First-principles data

compound & case & method & remark & ¹⁷O quadrupolar coupling constant C_Q [MHz] \\
\hline
low-density amorphous InGaZnO$_4$ (5.24 g/cm³) & O atom (bonded to 1 In, 1 Ga and 1 Zn; 3.72 Å from the defect) at an O vacancy (charge 0; the missing O was bonded to 1 Ga and 2 Zn; nearest metals Ga at 1.6 Å, Zn at 1.7 Å, Zn at 2.1 Å, Zn at 2.9 Å and Ga at 3.0 Å) & LAK on r2SCAN geometries & such values missed their lab check; a learned potential made the glass; includes a lasting rearrangement of the glass & 4.60 \\